Simulation summary

compound	space group	case	method	remark	result
Sc-doped m-HfO$_2$ (P21/c), 6.25 cat% Sc, with 1.56% compensating O vacancies	-	clamped to the polar phase's (001) plane at +2% biaxial strain, in its own lowest orientation, one quasi-random Hf30Sc2O63 cell	r²SCAN+rVV10	not checked against measurements	energy relative to the polar Pca21 film -78.4 meV per formula unit
zinc monosulfide (ZnS)	P6$_3$mc	brittle cleavage parallel to the (10$\bar{1}$0) crystallographic plane, wurtzite structure, cut between atomic planes 2.20 Å apart, with Zn and S outermost on both sides	DFT (r2SCAN)	-	rigid separation energy (at a rigid opening of 0.15 Å) 0.070 J/m²; rigid separation energy (at a rigid opening of 0.3 Å) 0.226 J/m²; rigid separation energy (at a rigid opening of 0.45 Å) 0.416 J/m²; rigid separation energy (at a rigid opening of 0.6 Å) 0.612 J/m²; rigid separation energy (at a rigid opening of 0.8 Å) 0.853 J/m²; rigid separation energy (at a rigid opening of 1.05 Å) 1.103 J/m²
MgAl2O4 spinel	Fd-3m	interstitial Fe	hybrid DFT (HSE06)	-	distance from the Fe atom to its nearest neighbour, O (charge +3) 1.91 Å; distance from the Fe atom to its nearest neighbour, O (charge +2) 1.87 Å; distance from the Fe atom to its nearest neighbour, O (charge +1) 1.94 Å; distance from the Fe atom to its nearest neighbour, O (charge 0) 1.79 Å; distance from the Fe atom to its nearest neighbour, O (charge -1) 1.91 Å
CH$_3$NH$_2$* → CH$_2$NH$_2$* + H* on Al/Cu-terminated θ-CuAl$_2$(101)	-	-	harmonic transition-state theory on optB88-vdW//rev-vdW-DF2	the same calculation in rev-vdW-DF2 missed its lab check on barriers	log10 of the forward rate constant in s⁻¹ (200 °C) -4.7; log10 of the forward rate constant in s⁻¹ (300 °C) -1.8; log10 of the forward rate constant in s⁻¹ (400 °C) 0.3; log10 of the backward rate constant in s⁻¹ (300 °C, per site at unit coverages) 0.7; log10 of the reaction probability per collision from the gas (300 °C) -9.5
the reaction Al(CH3)2Cl* → Al(CH3)Cl* + CH3* on Al-terminated RuAl(100) precovered with 1.9 dmbd per nm²	-	1.61 nm² cell, dmbd: 2,3-dimethylbutadiene	optB88-vdW//rev-vdW-DF2	the same calculation in rev-vdW-DF2 missed its lab check on clean surfaces' barriers	activation barrier from the adsorbed reactant 0.80 eV; energy of the transition state relative to the gas-phase reactant -0.84 eV
TaN	Fm-3m	free-standing 0.78 nm diameter [110] nanowire, 14 atoms per repeat, as Ta7N7	RPBE on rescaled r²SCAN geometries	-	density of states at the Fermi level 0.218 states/(eV atom)
hydroxylated anatase TiO$_2$(001) (4.7 terminal OH nm⁻²)	-	reaction OH* + EtOH → OEt* + H2O (surface group's replacement), 1.28 nm² cell	RPBE//r²SCAN+rVV10	not checked against measurements	activation barrier (from the adsorbed state) 1.07 eV; transition-state energy (relative to the separated reactants) 0.73 eV; reverse barrier (from the adsorbed products) 0.19 eV; overall barrier (largest rise from any state to a later one, desorption included) 1.07 eV
clean copper (110) surface	-	ordered monolayer of the carboxylic acid C11H5F17O2 (R-COOH → RCOO* + ½ H2, R = 1H,1H,2H,2H-perfluorodecyl), 3.72 molecules per nm², 2 per cell	r²SCAN+rVV10 on rev-vdW-DF2 geometries	not checked against measurements	work function of the uncoated surface 4.55 eV
gas-phase ligand exchange Sc(Me-amd)Cp2 + AlH3 → ScH(Me-amd)Cp + AlH2Cp	-	Me-amd: N,N'-dimethylacetamidinate	ωB97X-D3(BJ)	-	Sc-H distance (new bond in the first product) 1.84 Å; Sc-H Mayer bond order (new bond in the first product) 0.94; Hirshfeld charge on the Sc in the first product 0.44 e; Al-C distance (new bond in the second product) 2.23 Å; Al-C Mayer bond order (new bond in the second product) 1.88; Hirshfeld charge on the Al in the second product 0.40 e
4H-carborundum	-	Be$_\text{Si}$, 4H polytype, charge -1, spin 1/2, on the hexagonal site of Si, about Cs symmetry, nucleus: Si with 4 C at 1.86 to 1.90 Å, 1.86 Å from the atom with the most spin	PBEsol on HSE06 geometries	-	net spin on the atom (in its Voronoi cell) 0.007 electrons
bare Co(0001)	-	ordered monolayer of the carboxylic acid C11H5F17O2 (R-COOH → RCOO* + ½ H2, R = 1H,1H,2H,2H-perfluorodecyl), 2.72 molecules per nm², 1 per cell	rev-vdW-DF2	this kind of calculation missed its lab check; such tilts were far too large	tilt of the tails from the surface normal 46 degrees
AlN(0001) surface with three F atoms per four surface Al atoms	-	surface Al atom (bonded to F and 3 N; 1.7 Å below the adsorbate-free surface's top heavy atom) beside reacted SiH2Cl2 (split into ClH2Si (on Al and F) and Cl (on Al)), coverage 1.00 per nm²	HSE06 ΔSCF on r²SCAN+rVV10 geometries	its lab check passed, but had no case like this; the slab has an unscreened polarization field; the slab's own field lowers the top's lines by roughly 0.55 eV against the substrate's; other products may be lower	core-level Al 2p3/2 binding-energy shift (relative to the substrate's own line) -0.31 eV
interstitial H near the interface of SiO2 on relaxed Si0.75Ge0.25(001)	-	0.2 Å into the Si0.75Ge0.25 from interface 1, bonded to 2 Si at charge +1, bonded to 1 Si at charge -1	hybrid DFT (HSE06)	one site in one model; a metastable level; its depth differs with its charge; this method missed its lab check	transition level above valence band of Si0.75Ge0.25 (0/-1) 0.46 eV; transition level below conduction band of Si0.75Ge0.25 (0/-1) 0.55 eV; transition level above valence band of amorphous SiO2 (0/-1) 4.61 eV; transition level below conduction band of amorphous SiO2 (0/-1) 2.86 eV
wurtzite gallium mononitride	-	Si$_\text{Ga}$–Mg$_\text{Ga}$ pair, charge 0, C1 symmetry, local vibrational mode: the highest of 9, mainly a stretch of N-Si	HSE06 at r²SCAN's lattice	-	harmonic wavenumber 842 cm-1
SiH$_2$I$_2$ adsorption on OH- and H-covered Ge(100)-2×1, one OH and one H per dimer, all OH on the same side of the row	-	coverage 0.78 per nm², intact	ωB97M-V//r²SCAN+rVV10	not checked against measurements; at best metastable, as a reacted form is lower in r2SCAN+rVV10	adsorption energy (negative if bound) -0.72 eV
Si-Si bond oxidation by H$_2$O$_2$ in water (silicon cluster model SiF$_3$-SiH(SiH$_3$)$_2$)	-	3 further explicit waters, etchant at 1 mol/L, multistep oxidation	PBE0-D3(BJ)/SMD//B3LYP-D4	this method missed its lab check; the change with temperature is unreliable	log10 of the Eyring rate per bond in s⁻¹ (80 °C, 1 mol/L of etchant) 4.5
a-InGaZnO (In:Ga:Zn = 1:2:1)	-	O atom (bonded to 2 Ga and 1 Zn; to 2 Ga and 2 Zn without the defect; 1.51 Å from the defect) at interstitial H (charge -1; as a hydroxyl; nearest metals Ga at 2.2 Å, Zn at 2.4 Å, Zn at 2.5 Å, Ga at 2.5 Å and Zn at 2.6 Å)	DFT (r2SCAN)	not checked against measurements; a learned potential made the glass; metals trap two of the electrons, and in HSE06 such forms are almost never as stable as charge +1; includes a lasting rearrangement of the glass; without the cell's charged background, about 0.2 eV higher per unit of positive charge; with the core hole its sign may differ	initial-state O 1s binding-energy shift (relative to its element's mean in the defect-free film) -0.01 eV; initial-state O 1s binding-energy shift (relative to the same atom without the defect) -0.17 eV
Al2SbAs	P-4m2	interstitial Co, an ordered alloy	r²SCAN+rVV10	-	Bader charge of the Co atom (defect charge +1) 0.17 e
the reaction MoOCl4* + SiI3* → MoOCl3* + SiClI3* on Mo/Si-terminated tetragonal MoSi2(110)	-	-	r²SCAN+rVV10//rev-vdW-DF2	the same calculation in rev-vdW-DF2 missed its lab check; close to its periodic image, so may depend on the cell's size	activation barrier from the separately adsorbed reactants 0.95 eV
bare Si(100), with buckled dimers (p(2×2))	-	I atom (bonded to Ti) of intact adsorbed TiI4, coverage 0.85 per nm²	r²SCAN ΔSCF on r²SCAN+rVV10 geometries	its lab check passed, but had no case like this; at best metastable, as a reacted form is lower; a charge-transfer final state, so the main line may lie higher	core-level I 3d5/2 binding energy (from the vacuum level of the adsorbate-free surface, calibrated to one measured line) 624.18 eV
Ir interstitial in a-SrTiO$_3$	-	charge +1, mean over cells	PBEsol on r²SCAN geometries	not checked against measurements; a learned potential made the glass	barrier to migrate 10 Å from its lowest site 3.13 eV
aq. H$_2$O$_2$ oxidation of Ge(SiH$_3$)$_2$(OH)-SiH$_3$ (Ge-Si bond, SiGe cluster model)	-	3 further explicit waters, etchant at 1 mol/L, multistep oxidation	ωB97M-V/SMD//B3LYP-D4	this method missed its lab check	Gibbs energy of the reactant complex relative to the separated reactants (25 °C) 19.4 kJ/mol; Gibbs energy of the first intermediate relative to the separated reactants (with the bond whole, 25 °C) 82.1 kJ/mol; Gibbs energy of the second intermediate relative to the separated reactants (with the bond whole, 25 °C) 48.4 kJ/mol; Gibbs energy of the third intermediate relative to the separated reactants (with the bond broken and nothing in its place, 25 °C) 45.2 kJ/mol; Gibbs energy of the fourth transition state relative to the separated reactants (Ge-O forms and O-O breaks, 25 °C) 76.3 kJ/mol; Gibbs energy of the product complex relative to the separated reactants (25 °C) -424.8 kJ/mol
amorphous Ga-Zn-O with Ga:Zn = 1:1	-	O atom (neighbours Ga at 1.86 Å (which has 5 O), Zn at 1.93 Å (4 O), Zn at 1.95 Å (5 O); 3.22 Å from the defect) at an O vacancy (charge +2; the missing O was bonded to 1 Ga and 3 Zn; nearest metals Ga at 2.5 Å, Zn at 2.6 Å, Zn at 2.7 Å, Zn at 2.8 Å and Ga at 3.6 Å), 1 eV broadening, energy scale calibrated to ZnO's measured peak	LAK with a full core hole on r²SCAN geometries	such values missed their lab check; a learned potential made the glass; includes a lasting rearrangement of the glass	onset of the O K-edge absorption (where the cross-section reaches 0.25 Mb) 531.80 eV; centroid of the O K-edge absorption (over 528 to 548 eV) 538.55 eV; peak energy of the O K-edge absorption (1st of 3 peaks) 534.1 eV; peak energy of the O K-edge absorption (2nd of 3 peaks) 536.9 eV; peak energy of the O K-edge absorption (3rd of 3 peaks) 544.1 eV
fluorinated monoclinic ZrO2(-111), with 18.0 F per nm²	-	reaction Zr(HCOO)2* + 2 F* → Zr vacancy + ZrF2(HCOO)2(g) at a top Zr atom (originally bonded to 6 F; already out on the surface, 6.4 Å from its lattice site), in a rebuilt form of the surface, 1.33 nm² cell	r²SCAN+rVV10	not checked against measurements; includes a rearrangement of the surface; the surface has many rebuilt forms, and lower ones may exist; the surface is metastable, as it has a lower form	desorption energy of the etch product 3.72 eV
amorphous InGaZnO4 with 6.9 OH per nm²	-	reaction O-MoF5* + H2O → O-MoF4(OH)* + HF (co-reactant's ligand exchange; following O-H* + MoF6 → O-MoF5* + HF; the grafted Mo is bonded to one O and one OH of the surface), 1.16 nm² cell	HSE06-D3(BJ)//r²SCAN+rVV10	r2SCAN+rVV10 missed its lab check on barriers; a higher saddle may lie on the way; one patch of a glass that a learned potential made; the saddle may be that of another motion	activation barrier (from the adsorbed state) 0.46 eV; transition-state energy (relative to the separated reactants) -0.39 eV; reverse barrier (from the adsorbed products) 0.43 eV; overall barrier (largest rise from any state to a later one, desorption included) 0.79 eV
a-InGaZnO (In:Ga:Zn = 1:3:2)	-	O atom (neighbours Ga at 1.81 Å (which has 4 O), Zn at 1.95 Å (4 O), In at 2.11 Å (5 O)), defect-free, quenched sample 7, 1 eV broadening, energy scale calibrated to ZnO's measured peak	r²SCAN with a full core hole	such values missed their lab check; a learned potential made the glass	onset of the O K-edge absorption (where the cross-section reaches 0.25 Mb) 531.95 eV; centroid of the O K-edge absorption (over 528 to 548 eV) 538.57 eV; peak energy of the O K-edge absorption (1st of 4 peaks) 533.5 eV; peak energy of the O K-edge absorption (2nd of 4 peaks) 536.8 eV; peak energy of the O K-edge absorption (3rd of 4 peaks) 542.0 eV; peak energy of the O K-edge absorption (4th of 4 peaks) 544.8 eV
gas-phase protolysis TiCpCl3 + N2H4 → Ti(NH2NH)CpCl2 + HCl	-	-	transition-state theory with Eckart tunneling on ωB97M-V//ωB97X-D3(BJ)	this method missed its lab check on rates; one step's saddle wasn't found in DFT	log10 of the rate constant in cm³ molecule⁻¹ s⁻¹ (100 °C, high-pressure limit) -17.3; log10 of the rate constant in cm³ molecule⁻¹ s⁻¹ (200 °C, high-pressure limit) -17.0; log10 of the rate constant in cm³ molecule⁻¹ s⁻¹ (300 °C, high-pressure limit) -16.9; log10 of the rate constant in cm³ molecule⁻¹ s⁻¹ (400 °C, high-pressure limit) -16.7
vanadium(IV) carbide (VC)	Fm$\bar{3}$m	in tension along [100], other stresses relaxed	DFT (r2SCAN)	past the first instability in r2SCAN	volume change (at 5% tensile strain) 3.2 %; volume change (at 7.5% tensile strain) 4.9 %; volume change (at 10% tensile strain) 6.7 %; volume change (at 12.5% tensile strain) 8.4 %; volume change (at 15% tensile strain) 10.2 %; volume change (at 17.5% tensile strain) 12.0 %
Pt	Fm-3m	A step (close-packed, with a square microfacet) on the (111) surface, unreconstructed, one layer high	RPBE on rescaled PBEsol geometries	not checked against measurements; not resolved from the numerical error	step-step repulsion coefficient A (in an energy per length of A/w² for terraces of width w) 649 meV Å
NiAl	Pm-3m	randomly placed Ag atoms on Al sites, 2.8 per 100 lattice sites, or 6% of the Al sites	DFT-PBEsol	-	typical distance from Ag to the nearest Ag 4.54 Å; typical distance from Ag to the nearest Al 2.78 Å; typical distance from Ag to the nearest Ni 2.57 Å; typical distance from Al to the nearest Al 2.84 Å; typical distance from Al to the nearest Ni 2.45 Å; typical distance from Ni to the nearest Ni 2.78 Å
zinc-blende GaAs	F-43m	Si on As's site next to a vacancy of As, charge -1, spin 1/2, about C1 symmetry, nucleus: Ga with 3 As at 2.48 to 2.49 Å, with the most spin	hybrid DFT (HSE06)	this charge is never the stable one	net spin on the atom (in its Voronoi cell) 0.407 electrons; net s spin on the atom (in its PAW sphere) 0.135 electrons; net p spin on the atom (in its PAW sphere) 0.173 electrons; net d spin on the atom (in its PAW sphere) -0.001 electrons
C on Si's site with added H near the interface of nitrided SiO2 on the polar faces of 4H-SiC	-	0.7 Å into the 4H-SiC from interface 1, the Si face, (0001), of 4H-SiC against nitrided SiO2	hybrid DFT (HSE06)	one site in one model; shallow levels aren't counted; the passivant doesn't stay bonded at the defect	stable charge with the Fermi level at the VBM of 4H-SiC 1 e; stable charge with the Fermi level at the CBM of 4H-SiC -1 e